[r2SCAN] Ta [P42/mnm], Cr migration by the interstitial mechanism (remark: this method missed its lab check): highest saddle-point energy relative to the substitutional solute = 3.65 eV